Computed values

1. TaNi5 [Cmmm], -0.75% biaxial strain in the (001) plane: HISS mean density of states in a window of roughly ±0.2 eV centred on E_F 0.373 states/eV per atom, ΔE vs. the undeformed cell 1.340 meV per atom, average in-plane stress (σ_xx + σ_yy)/2 (tensile > 0) -2.506 GPa
2. GeSi₅C₆ [#157]: DFT (r2SCAN) crystallographic density D_x 3.727 g cm⁻³, mean nearest-neighbor separation 1.890 angstrom, lattice constant a 5.367 angstrom, cell length c 5.092 angstrom, average Ge-site bond length (4 nearest neighbors) 1.971 angstrom